Formula, Symmetry, Case, Functional, Result
VNi5Be2, P4/mmm, -, r2SCAN, ρ 7.66 g/cc; formation energy with respect to competing phases 32 meV atom⁻¹; E_coh 4.75 eV/atom; electronic DOS g(EF) 0.62 per eV per atom
Tl2Ra2O5, Pbam, -, r2SCAN, mean atomic volume 18.3 Å^3/atom
K2NiF5, Cmmm, -, r²SCAN+U, mean atomic volume 15.2 Å^3/atom
K3Ni2O5, P-1, -, r²SCAN+U, ρ 3.23 g/cc; formation energy with respect to competing phases 68 meV atom⁻¹
Sr2MgIrO6, I4/m, -, r2SCAN, net magnetic moment μ 0.00 μ_B/atom
NiPd, P4/nmm, -, "PBEsol+DMFT at 600 K with a fixed double counting, paramagnetic", "Eg (DMFT, paramagnetic) 0.0 eV; mass enhancement m*/m from DFT+DMFT 2.1; DMFT Sommerfeld coefficient per mole of formula units 28.4 mJ/(mol K²); largest equal-time local moment ⟨m_z²⟩^(1/2) from dynamical mean-field theory (DMFT) 1.07 Bohr magnetons; maximum persistent local magnetic moment along one axis in the paramagnetic state (DMFT) 0.5 Bohr magnetons"
CsMn2GaO6, Cmcm, -, r²SCAN+U, formation energy -2.02 eV/atom
BaRhSi, P4/nmm, -, r2SCAN, formation energy -0.85 eV/atom
scheelite-type HfSiO4, I41/a, -, r2SCAN, bulk modulus B 257 GPa
MgZn2Sb2, P-3m1, no spin, r2SCAN, formation energy -0.19 eV/atom
GdCoC2, Amm2, -, r²SCAN+rVV10, mean atomic volume 12.1 Å^3/atom
BaCo3O6, Cmcm, -, r2SCAN, largest atom-resolved magnetic moment 0.25 Bohr magnetons; saturation magnetic polarisation Js 0.00 T; absolute value of the spin polarization at EF 0.0 %; energy gain of the FM state over the most stable alternative spin configuration 0.0 meV per magnetic atom